Simulation summary

r2SCAN meta-GGA predicts that Ni<sub>4</sub>MnV in C2/m, #12 has a plasma frequency ω<sub>p</sub> of 3.91 eV, a root mean square (RMS) electron velocity on the Fermi surface of 2.81 ×10⁵ m/s, a resistivity–mean free path product (ρλ) of 10.5 ×10⁻¹⁶ Ω m², a smallest intraband plasma frequency of 3.41 eV, a maximum plasma frequency of 4.33 eV and a resistivity scaling figure of merit ρλ for the best axis of 8.83 ×10⁻¹⁶ Ω m².
r2SCAN meta-GGA predicts that ThB<sub>4</sub> in P4/mbm, #127 has a plasma frequency ω<sub>p</sub> of 4.87 eV, a root mean square (RMS) electron velocity on the Fermi surface of 6.77 ×10⁵ m/s, a resistivity–mean free path product (ρλ) of 14.7 ×10⁻¹⁶ Ω m², a smallest intraband plasma frequency of 4.09 eV, a maximum plasma frequency of 6.14 eV and a resistivity scaling figure of merit ρλ for the best axis of 9.64 ×10⁻¹⁶ Ω m².